{"compound": "hydroxylated m-HfO₂(1̄11) with 2.3 terminal and 2.3 bridging OH groups per nm²", "system": "reaction O-H* + O-Zr(NMe2)3* → (O)2Zr(NMe2)2* + HNMe2 (later ligand exchange; following O-H* + Zr(NMe2)4 → O-Zr(NMe2)3* + HNMe2; the grafted Zr is bonded to two O of the surface), 1.31 nm² surface cell", "method": "ωB97M-V//r2SCAN+rVV10", "remark": "r2SCAN+rVV10 missed its lab check on barriers", "activation barrier [eV]": 1.41}
{"compound": "monoclinic ZrO2", "space_group": "P21/c", "system": "Nb on Zr's site next to interstitial F, charge +1, spin 1/2, about C1 symmetry, nucleus: O with 1 F at 2.11 Å, 3 Zr at 2.20 to 2.25 Å and 1 O at 2.25 Å, with the most spin", "method": "r2SCAN on HSE06 geometries", "remark": "a lower, rearranged state exists", "quadrupole coupling eQVzz/h of ¹⁷O [MHz]": -10.8, "net spin on the atom (in its Voronoi cell) [electrons]": 0.691}
{"compound": "the aqueous cleavage of the Si-N bond of Si(NH2)(OH)2-NH2 (a cluster model of silicon nitride) by two HF", "system": "3 further explicit waters, etchant at 1 mol/L, its parts already together, associative path", "method": "PBE0-D3(BJ)/SMD//B3LYP-D4", "remark": "this method missed its lab check; ωB97M-V's Si-N barriers are far below those from measured etch rates", "Gibbs energy barrier at 25 °C (largest rise from the reactants or any minimum reached first) [kJ/mol]": 42.7, "log10 of the Eyring rate per bond in s⁻¹ (25 °C, 1 mol/L of preassociated etchant)": 5.3}
{"compound": "amorphous multicomponent oxide with In, Ga and Zn cations in a mole ratio of 2:3:1", "system": "O atom (bonded to 2 In and 1 Ga; 2.98 Å from the defect) at interstitial H (charge -1; as a hydroxyl; nearest metals In at 2.6 Å, In at 2.7 Å, In at 2.7 Å, In at 2.8 Å and In at 2.9 Å)", "method": "DFT-r2SCAN", "remark": "such values missed their lab check; a learned potential made the glass; it may ionize in a larger cell; metals trap two of the electrons, and in HSE06 such forms are almost never as stable as charge +1; includes a lasting rearrangement of the glass", "quadrupole coupling C_Q of ¹⁷O [MHz]": 4.28, "field-gradient asymmetry η": 0.80}